Si(100) 2×1 with both atoms of every dimer bearing one F, etch step (*Si)2SiF2 + HF(g) → (*Si)SiF3 + *SiH (HF breaking the Si-Si back bond; once the site has reacted with 1 F2), surface area of 1.18 nm² per cell | ωB97M-V//r2SCAN+rVV10 (remark: not checked against measurements) | ΔE$_{ads}$ before reaction (negative if bound) -0.36 eV | reaction energy relative to the separated reactants -1.36 eV
hydroxylated (0001) surface of α-quartz SiO$_{2}$ with 9.7 geminal Si-OH groups per nm², etch step (*O)Si(OH)3 + HF(g) → *OH + SiF(OH)3(g) (HF breaking the last Si-O back bond; once the site has reacted with 1 H2O), simulation cell of 1.44 nm² | HSE06-D3(BJ)//r2SCAN+rVV10 with a CCSD(T) cluster correction (remark: not checked against measurements) | ΔE$_{ads}$ prior to reaction (< 0 when bound) -0.25 eV | energy of the separated products relative to the separated reactants 0.42 eV | final-state energy relative to the separated reactants (products still adsorbed) -0.74 eV | E$_{des}$ of the gaseous product 1.17 eV